Compound & Case & Theory & Remark & log10(equilibrium coverage) of the molecularly adsorbed species at 400 °C, as a fraction of sites and with reactions neglected \\
\hline
a-SiO$_2$ slab with 4.1 surface OH per nm² & MoO2Cl2 adsorbed on a full inhibitor layer of ethanol (bound by EtOH + OH* → C2H5O* + H2O; 3.4 per nm²), less one molecule per cell,, 1.45 nm² cell, gas at 10 Pa & transition-state theory on rev-vdW-DF2//r²SCAN+rVV10 & not checked against measurements; one patch of a glass that a learned potential made; the slab has a lower form; with estimated vibrations & -9.2 \\